Computed values

At the DFT (r2SCAN) level, BaSiTeO6 (P-31c, #163) shows a formation energy of -2.3 eV/atom. Experiment gives Cu3Zn (phase not stated) a formation enthalpy of -30.1 kJ/mol (298 K). According to DFT (r2SCAN), D023 Cu3Zn (I4/mmm) has a formation energy of -0.1 eV/atom.